Calculated properties

crystal, system, theory, remark, ΔrE for separately adsorbed species [eV]
CH3CH2I* → C2H5* + I* on Ru(0001) precovered with 0.6 cymene nm⁻², "1.59 nm² cell, cymene: p-cymene", r2SCAN+rVV10//rev-vdW-DF2, not checked against measurements, -1.73